We ran DFT-HSE06 on Ga3Ge2As3 in I213 and found that its theoretical direct band gap is 0.47 eV. When PbB2O4 (lead metaborate) in Pbcn (compare: mixture) is calculated with DFT (LDA), the DFT-LDA bandgap Eg is 3.32 eV. When Pb3O5 in Cmce is calculated with DFT-HSE06, the theoretical direct band gap is 1.93 eV. When Rb4MgMoN4 in I222 is calculated with the study of doping limits (r2SCAN, against HSE06's band edges), the E_CBM − E_pin for n-type doping is 1.74 eV. When HgCu16Sr7O24 in Pmm2 is calculated with r2SCAN+U, the maximum on-site magnetic moment is 0.59 μ_B, the μ0M is 0.00 T and the energy of the lowest non-ferromagnetic order relative to the ferromagnetic state is -158 meV per magnetic atom. We ran DFT-r2SCAN on Cd2Ti4C3 in P-3m1 and found that its atomic volume is 13.4 A^3/atom. We ran BEEF-vdW on NiHf3Sb7 in Pnma (compare: mixture) and found that its formation energy calculated with the BEEF-vdW functional is -0.321 eV/atom, its BEEF-vdW ensemble spread in E_form is 0.211 eV/atom, its ensemble error estimate for the energy with respect to the mixture of competing phases is 64 meV atom⁻¹ and its ensemble fraction with E < E(competing-phase mixture) is 35 %. When IrOs3Er2 in P63/mmc is calculated with RPBE (remark: −0.73 eV on another face), the Ead of N using RPBE is -1.32 eV. When Hf9RbN10 in P63/mmc is calculated with DFT-r2SCAN, the atomic volume is 12.4 A^3/atom. When Sc2MgO4 in Fd-3m is calculated with DFT-HSE06, the theoretical direct band gap is 5.75 eV, the volumetric mass density is 3.54 g/cm³ and the formation energy ΔEcp relative to the most competing phases is 38 meV atom⁻¹. We ran the study of doping limits (r2SCAN, against HSE06's band edges) on AgCsTe in Cmcm and found that its E_CBM − E_pin for n-type doping is 1.00 eV. We ran DFT-r2SCAN on Zr8C2N in C2/m and found that its ΔEf is -0.69 eV/atom.